Calculated properties

We ran r²SCAN ΔSCF on a Zn atom (neighbours O at 1.89, 1.94, 1.95 and 1.99 Å; nearest metal Zn at 2.90 Å; 2.52 Å from the defect) at interstitial H (charge +1; as a hydroxyl; nearest metals In at 2.4 Å, Zn at 2.5 Å, Zn at 2.6 Å, In at 2.6 Å and Ga at 2.7 Å) in amorphous InGaZnO4 (remark: not checked against measurements; a learned potential made the glass; without the cell's charged background, about 0.2 eV higher per unit of positive charge) and found that its Zn 2p XPS binding energy shift vs. the mean over Zn atoms in the defect-free film is 0.28 eV.